With r²SCAN, we obtain for YRu2Ga2B [P4/mmm] a volume-specific absorption cross-section σ_abs/V of a small sphere in H₂O (400–700 nm) of 15 μm²/μm³ and a volume-specific absorption cross-section σ_abs/V of a small sphere in H₂O (700–1350 nm) of 7.4 μm²/μm³.
Calculations on LaPtAl3 [Pnma] with r²SCAN yield a La-5d N(E_F) per eV per La atom of 0.70, a La-4f N(E_F) per eV per La atom of 0.068, a Pt-5d N(E_F) per eV per Pt atom of 0.16 and an Al-3p N(E_F) per eV per Al atom of 0.22.
With r²SCAN, we obtain for Lu15ZrO24 [C2] a per-atom electron population of the occupied O(2p) states of 4.9 and an occupied O 2p band center relative to the Fermi level of -6.84 eV.
Calculations on Na2FeGeF6 [P1] with r2SCAN+U yield an average electron effective mass of 1.20 m_0.